Simulation summary

Calculations on a two-dimensional crystal of CeTe$_{3}$ in Cmcm (1-layer slab) with rev-vdW-DF2 yield a net moment of 0.14 μB per atom.
With DFT (PBE), we obtain for the (001) Fe$_{2}$Pt$_{3}$Ni surface in P2/m (film 13.2 angstroms in thickness) a net moment of 1.32 μB per atom.
Calculations on the (010) surface of Fe3Co in Immm (5.9 Å film) with DFT (PBEsol) yield a net moment of 2.41 μB per atom.
With DFT-LDA, we obtain for a two-dimensional crystal of MnNiCl$_{2}$I$_{2}$ in Cm (2-layer) a net moment of 1.14 μB per atom.
With DFT (PBEsol), we obtain for CoPt$_{2}$Ni in Pmmm a net moment of 0.80 μB per atom.
With r2SCAN meta-GGA, we obtain for a sheet of CrOBr a net moment of 1.00 μB per atom.
Calculations on the (001) β-FeB surface (film 4.0 angstroms in thickness) with DFT (PBE) yield a net moment of 0.99 μB per atom.
With RPBE, we obtain for the (100) Mn$_{2}$Fe$_{2}$Co surface in C2/m (film 5.7 angstroms in thickness) a net moment of 2.69 μB per atom.
Calculations on the (110) Heusler MnCo$_{2}$Sb surface (film 8.4 angstroms in thickness) with DFT-LDA yield a net moment of 1.33 μB per atom.
Measurements on CoFe (ordered CsCl type, Pm-3m) find a saturation moment per atom of 2.5 μB (298 K, atomically ordered, approximate value). Calculations on CoFe in Cmme with DFT (PBEsol) yield a net moment of 2.10 μB per atom.
Calculations on the (11-20) surface of PtCoO2 in R-3m (7.0 Å film) with DFT (PBEsol) yield a net moment of 0.18 μB per atom.
Calculations on the (001) lacunar spinel V$_{4}$GaS$_{8}$ surface in F-43m (film 9.7 angstroms in thickness) with r2SCAN meta-GGA yield a net moment of 0.38 μB per atom.